Calculated properties

formula	symmetry	case	functional	density of states N(E) averaged over approximately E<sub>F</sub> ± 0.2 eV [states/eV per atom]
PtMo<sub>2</sub>Se<sub>2</sub>Te<sub>4</sub>	P-6m2	biaxially strained by +2% in the (0001) plane	MS-PBEl	0.353